Calculated properties

With GGA-PBEsol, we obtain for a slab cut parallel to the (11-20) plane of Mg2 Pd3 Sb1 (roughly 9 angstroms thick, using the ordered phase's crystallographic axes, outermost magnesium atoms replaced by lithium) an electron work function of 4.30 eV. With HSE, we obtain for a substitutional iron impurity at the manganese site (FeMn) in Al13 Mn4 Si4 (I-4m2) (1/8 substitution) a DOS near E_F (about ±0.4 eV) of 0.322 states/eV per atom, a spin polarization ratio near the Fermi energy of 8.61 %, a M_tot per cell of 18.85 Bohr magnetons and a maximum local spin moment of 3.048 Bohr magnetons. Calculations on C1 Hf1 In1 Nb1 (P-3m1) with rev-vdW-DF2 yield a DOS near E_F (about ±0.4 eV) of 0.345 states/eV per atom. With MS-B86bl, we obtain for an isolated sheet of C2 Mn1 O6 (R-3) (2L) a CBM depth below vacuum of 5.59 eV.